Computed values

Crystal, Case, Method, Remark, Result
"H-transfer step from adsorbed CH2CHCH2 to the Ir(100) surface, CH2CHCH2* → CH2CHCH* + H*", -, optB88-vdW//rev-vdW-DF2, the same calculation in rev-vdW-DF2 missed its lab check, transition-state energy relative to the adsorbed reactant 0.39 eV
surface reaction HCHO(ads) → CH2(ads) + O(ads) on Mo(110) precovered with 2.3 ethylcyclopentadienyl groups per nm², simulation cell of 1.75 nm² in the surface plane, optB88-vdW//rev-vdW-DF2, the same calculation in rev-vdW-DF2 missed its lab check on clean surfaces' barriers, transition-state energy relative to the adsorbed reactant 0.47 eV; transition-state energy relative to the separately adsorbed products 1.96 eV